First-principles data

| Crystal | System | Functional | Remark | Result |
|---|---|---|---|---|
| clean Cu(100) | ordered monolayer of the carboxylic acid C13H26O2 (R-COOH → RCOO* + ½ H2, R = dodecyl), 5.26 molecules per nm², 2 per cell | BEEF-vdW on rev-vdW-DF2 geometries | not checked against measurements | monolayer formation energy per molecule from the uncoated substrate and the vapor (negative values favorable) -1.29 eV; bare-substrate work function 4.74 eV |
| S diffusion along the coincidence interface of Cu(111) with β-Si3N4(0001) | matched at 9:1 surface cells, rotated by 0°, Si3N4 strained by -0.3% and -0.3% | DFT-PBEsol | the same calculation in r2SCAN missed its lab check; an idealized interface | migration barrier of the S_Cu–V_Cu complex in the [-101] direction 1.46 eV; migration barrier of the S_Cu–V_Cu complex in the [1-21] direction 1.46 eV |
| TS2 of the aqueous Si(OH)3-NHSi(CH3)3 + F⁻ reaction (Si–N cleavage, cluster model of SiCN) | 3 further explicit waters, etchant at 1 mol/L, associative path; at this point: H transfer | ωB97M-V/SMD//B3LYP-D4 | - | Si-N WBO (bond to leaving group) 0.53; partial charge on the central Si from IAO population analysis 1.86 e; IAO partial charge of the leaving nitrogen atom -1.05 e |
| isolated neutral Br–Tl diatomic system | lowest electronic state found, spin-unrestricted | scalar-relativistic r2SCAN | - | ⟨S²⟩ at 1.4 Å 0.00; ⟨S²⟩ at 1.5 Å 0.00; ⟨S²⟩ at 1.6 Å 0.00; ⟨S²⟩ at 1.8 Å 0.00; ⟨S²⟩ at 2 Å 0.00; ⟨S²⟩ at 2.2 Å 0.00 |